Within rev-vdW-DF2, monoclinic CrPtTe$_4$ [P2/m] (P = 2 GPa) is found to have a longest Cr–X distance (X = first-shell neighbor) of 2.692 Å and a (V − V$_0$)/V$_0$ of -3.558 %.

Within PBE, monoclinic PdCrO$_2$ [C2/m] (uniaxially strained by +1.5% along [010]) is found to have a longest Cr–X distance (X = first-shell neighbor) of 1.989 Å and an average Poisson strain of -0.353 %.

Within PBE, monoclinic NbMo$_2$CrN$_4$ [P2/m] (biaxial ε$_∥$ = +3%, (100) plane) is found to have a longest Cr–X distance (X = first-shell neighbor) of 2.144 Å and a strain perpendicular to the (100) plane of -1.837 %.

Within PBEsol, monoclinic V$_2$CrTa$_3$C$_6$ [C2/m] (biaxial ε$_∥$ = +0.8%, (100) plane) is found to have a longest Cr–X distance (X = first-shell neighbor) of 2.116 Å and a strain perpendicular to the (100) plane of -0.448 %.

monoclinic CrCoNi$_2$B$_4$ [Pm] (biaxial ε$_∥$ = +1.5%, (001) plane) was studied in PBE, where its longest Cr–X distance (X = first-shell neighbor) equals 2.215 Å and its strain perpendicular to the (001) plane equals -1.730 %.

Within PBEsol, orthorhombic CrNbS$_4$ [Cmmm] (uniaxially strained by +2% along [001]) is found to have a longest Cr–X distance (X = first-shell neighbor) of 2.353 Å and an average Poisson strain of -0.502 %.

Within r2SCAN, TaWCr2P4 [Amm2] (at 6 GPa) is found to have a longest Cr–X distance (X = first-shell neighbor) of 2.362 Å and a (V − V$_0$)/V$_0$ of -2.678 %.

orthorhombic Cr$_2$OSI$_2$ [Pmm2] (P = 3 GPa) was studied in r2SCAN+rVV10, where its longest Cr–X distance (X = first-shell neighbor) equals 2.312 Å and its (V − V$_0$)/V$_0$ equals -7.266 %.

orthorhombic CrMoN$_2$ [Pmm2] (biaxial ε$_∥$ = +2%, (001) plane) was studied in PBE, where its longest Cr–X distance (X = first-shell neighbor) equals 2.123 Å and its strain perpendicular to the (001) plane equals -1.097 %.

Within LDA, monoclinic CrMnV$_2$O$_8$ [C2/m] (biaxial ε$_∥$ = +1%, (001) plane) is found to have a longest Cr–X distance (X = first-shell neighbor) of 1.950 Å and a strain perpendicular to the (001) plane of -0.702 %.

Within PBE, monoclinic Mo$_7$CrN$_8$ [Cm] (biaxial ε$_∥$ = -0.5%, (001) plane) is found to have a longest Cr–X distance (X = first-shell neighbor) of 2.210 Å and a strain perpendicular to the (001) plane of 0.323 %.

Within PBE, monoclinic CsCrP$_2$Se$_7$ [C2] (uniaxially strained by +1% along [100]) is found to have a longest Cr–X distance (X = first-shell neighbor) of 2.562 Å and an average Poisson strain of -0.299 %.